HSE06 gives Ca11Sb12O41 (space group #156) a magnetic moment of 0.00 μ_B/atom. r²SCANh gives Y11Ga20AsO48 (space group #1) a magnetic moment of 0.00 μ_B/atom. HSE06 gives the potassium sodium gallium oxide KNa3Ga4O8 (space group #81) a magnetic moment of 0.00 μ_B/atom. r²SCAN gives Co2NbAl (space group P4/mmm) a magnetic moment of 0.00 μ_B/atom. In the lab, Co2NbAl (Fm-3m) shows a saturation moment per atom of 0.338 μB (at 4.2 or 5 K). r²SCAN predicts that NaMgAlB26C6N20 (space group #149) has a magnetic moment of 0.00 μ_B/atom. r²SCAN predicts that the yttrium thorium carbide YTh2C6 (space group #15) has a magnetic moment of 0.00 μ_B/atom. r²SCAN+U+rVV10 gives Mn(H2PO4)2 (space group C2/c) a magnetic moment of 0.00 μ_B/atom. r²SCAN+U gives AgCu5Ge5BO18 (space group P1) (remark: the magnetic order is undecided) a magnetic moment of 0.03 μ_B/atom.